PNO₂F₆ (C2/m, #12) / LDA / formation energy per atom: -2.08 eV per atom
RbK2NaCl4 (P2/m) / r2SCAN / formation energy per atom: -2.16 eV per atom
CsKRbIrH₆ (F-43m, #216) / PET-OMAD-S+D3(BJ) (machine-learned potential) / formation energy per atom: -0.42 eV per atom
Ba₃GeO (Imma, #74) / HSE06 / formation energy per atom: -1.39 eV per atom
Ga₃AlInBi₃Sb₂ (P1, #1) / PBEsol+D3 (remark: doubtful: it includes the strain energy of another functional's geometry) / formation energy per atom: 0.00 eV per atom
L12 Ni3Sn (Pm-3m) / MACE-MPA-0 (machine-learned potential) / formation energy per atom: -0.18 eV per atom [measured: Ni3Sn (LT, P63/mmc): formation enthalpy = -99.6 kJ/mol (298 K, nominal composition Ni0.74Sn0.26, tin solution calorimetry)]
RbK₄AuSb₂ (R-3m, #166) / MS1 / formation energy per atom: -0.51 eV per atom
TiIrGe (P-6m2, #187) / RPA@r2SCAN / formation energy per atom: -0.72 eV per atom
Li₅HF₄ (R-3m, #166) / PET-MAD-S 1.6 (machine-learned potential) / formation energy per atom: -2.65 eV per atom
Ni3In2Sn (R32) / SevenNet-l3i5 (machine-learned potential) / formation energy per atom: -0.11 eV per atom
Ni₃AuIn₄ (Im-3m, #229) / r2SCAN-L / formation energy per atom: -0.03 eV per atom
ZnNi₂In (P6₃/mmc, #194) / r2SCAN+rVV10 / formation energy per atom: -0.17 eV per atom
AuGaSiSe4 (I-4) / PET-OMAD-S (machine-learned potential) / formation energy per atom: -0.35 eV per atom
SrNbO₃ (Imma, #74) / LDA (remark: doubtful: it includes the strain energy of another functional's geometry) / formation energy per atom: -3.19 eV per atom
Y₂ScInN₄ (Pmmm, #47) / MACE-MPA-0 (machine-learned potential) / formation energy per atom: -1.24 eV per atom
Mo2Ru2CoIrSi6 (Fmm2) / PET-OMat-S (machine-learned potential) / formation energy per atom: -0.30 eV per atom
KH₂PO₃S (Cm, #8) / MS0 / formation energy per atom: -1.62 eV per atom
MgAgGaTe3 (Cm) / BLYP+SOC (remark: doubtful: it includes the strain energy of another functional's geometry) / formation energy per atom: -0.53 eV per atom
HfZr₂Se₆ (P-31m, #162) / LDA (remark: doubtful: it includes the strain energy of another functional's geometry) / formation energy per atom: -1.33 eV per atom
KAgBr₂ (P4/nmm, #129) / MACE-MPA-0+D3(BJ) (machine-learned potential) / formation energy per atom: -1.20 eV per atom
V3CrMo (Cmcm) / PET-OMat-S (machine-learned potential) / formation energy per atom: -0.07 eV per atom
DyCoSi (P4/nmm, #129) / r2SCAN / formation energy per atom: -0.65 eV per atom
Mg₂Pb₄S₅Se (Pmm2, #25) / BEEF-vdW / formation energy per atom: -0.85 eV per atom
KHg₂BSe₂S₂ (Pmn2₁, #31) / PBEsol / formation energy per atom: -0.42 eV per atom